Calculated properties

PBE predicts that the CoNiGeSi (0 0 1) surface (P2_1/m) (5.8 Å film) (remark: doubtful: it includes the strain energy of another functional's geometry) has a surface energy of 1.6 J m-2.
PBEsol gives neutral V_Ti in HfZrTiN3 (P3m1) (24-atom cell, from the pure elements) an E_form of 3.6 eV.
LDA gives an isolated sheet of Ta3MoS8 a WF of 6.2 eV.
PBEsol predicts that the BaScO2I (1 0 0) surface (Cmcm) (9.1 Å film) has a ⟨d_NN⟩ of 2.359 angstrom, a film thickness t from the outermost nuclear positions of 8.595 angstrom and a min. internuclear distance of 1.892 angstrom.
PBEsol gives the HfTa2Nb2C5 (0 1 0) surface (Cm) (6.7 Å film) a WF of 3.4 eV.
r²SCAN gives LaPtIn (P-62m) an electronic DOS in a window of about ±0.4 eV centered on the Fermi energy of 0.646 states/eV per atom.
HSE06 gives the (11-20) surface of SrCeO3 (P3m1) (3.9 Å film) a calculated minimum direct band gap of 3.810 eV.
PBEsol gives the Ga2Al3As4Sb (11-20) surface (R3m) (6.1 Å film) an electron affinity (EA) of 5.0 eV.
GLLB-SC predicts that B2Te5 (I4/m) has a calculated band gap of 1.3 eV.
PBE+D3 predicts that neutral In_i in InGaZnO4 (indium gallium zinc oxide) (R3m) (under +0.8% of biaxial strain in the (0001) plane (on the ordered crystal's own axes), 28-atom cell, from the pure elements) (remark: doubtful: it includes the strain energy of another functional's geometry) has an E_form of 4.9 eV.
PBEsol gives OsSbSe (P21/c) a cell volume per atom of 20 Å^3/atom.
vdW-DF predicts that Mg_Lu in LaY2LuO6 (P3m1) (1 in 4) (remark: doubtful: it includes the strain energy of another functional's geometry) has a substitutional energy of 4.4 eV.
PET-OMat-S (machine-learned potential) gives an isolated sheet of 2H-stannic sulfide (P-3m1) (1 layer) (remark: doubtful: it includes the strain energy of another functional's geometry) a heat of formation of -0.4 eV atom⁻¹.
r²SCAN gives Ga_Si in CrB-type calcium monosilicide (1 in 16) (remark: doubtful: it includes the strain energy of another functional's geometry) a substitutional energy of -0.1 eV.
r2SCAN+SOC predicts that Ti_Sc in MgZn2-type ScOs2 (1 in 12) (remark: doubtful: it includes the strain energy of another functional's geometry) has a substitutional energy of 0.7 eV.
PBEsol predicts that neutral V_W in TiWN (P3m1) (27-atom cell, from the pure elements) has an E_form of 2.1 eV.
r²SCAN predicts that the (11-20) surface of α-MoB2 (P6/mmm) (13.6 Å film) has a surface energy of 2.2 J m-2.
MACE-MPA-0 (machine-learned potential) predicts that the (100) surface of FeNi4 (C2/m) (10.8 Å film) has a surface energy of 2.6 J m-2.
PBEsol gives an isolated sheet of CoCrCl6 an a-axis length of 5.797 angstrom, a ⟨d_NN⟩ of 2.236 angstrom, a vertical distance between the top and bottom atoms of 2.568 angstrom and an average distance between Co and its 6 nearest neighbours of 2.226 angstrom.
PBE predicts that the (10-10) surface of AlGa5N6 (P31m) (14.4 Å film) has a calculated band gap of 1.9 eV.
r2SCAN+rVV10 gives an isolated sheet of CuSe (cupric selenide) (P4/nmm) (3 layers) an electronic DOS in a window of about ±0.2 eV centered on the Fermi energy of 0.707 states/eV per atom.
PBE+D3(BJ) predicts that ScSbSeTe2 (R3m) has a cell volume per atom of 28 Å^3/atom.
r²SCAN predicts that N_O (next to 2 Ti) in Ba2TiNbO6 (Cmmm) (1 in 18) has a substitutional energy of 3.4 eV.
PBEsol predicts that W_V in VMoB4 (Pmmm) (1 in 4) has an electronic DOS in a window of about ±0.4 eV centered on the Fermi energy of 0.463 states/eV per atom.
LDA predicts that a (11-20) slab of Y2O2Se (yttrium oxyselenide) (P-3m1) (7.7 Å film) has a calculated band gap of 1.9 eV.
r²SCAN predicts that O_N (site 1 of 2) in Ta3CN2 (Cm) (1 in 12) has an electronic DOS in a window of about ±0.4 eV centered on the Fermi energy of 0.366 states/eV per atom.
PBEsol predicts that the (110) surface of zinc-blende TiC (F-43m) (6.7 Å film) has an ionization potential (IP) of 3.8 eV.
PBE gives the 4H-copper (0001) surface (4.2 Å film) a WF of 4.7 eV. Experiment gives Cu (Fm-3m) a work function of 4.7 eV (approximate value, photoelectric).
PBEsol predicts that InGaAl6P6As2 (Cm) has an average distance between Ga and its 4 nearest neighbours of 2.364 angstrom and an average distance between In and its 4 nearest neighbours of 2.509 angstrom.
HSE06@PBE predicts that an isolated sheet of InS (indium(II) sulfide) (C2/m) (3 layers) has a calculated band gap of 2.6 eV. As measured, bulk InS (β, orthorhombic, Pnnm) has a band gap of 2.07 eV (indirect).
PBE gives a neutral Ti vacancy (site 2 of 2) in Sr5ZrTi4O15 (R-3m) (25-atom cell) an average nearest-neighbor outward relaxation at the defect site of 0.121 angstrom and a maximum displacement of a host atom from its unrelaxed position of 0.222 angstrom.
r²SCAN gives As_Si in Ti2SiGe (C2/m) (25% As) an a-axis length of 5.926 angstrom, a cell length b of 7.363 angstrom, a cell parameter along the c axis of 2.949 angstrom, an average distance from the dopant site to its 12 nearest neighbors of 2.890 angstrom and a change in average atomic volume of 2.369 %.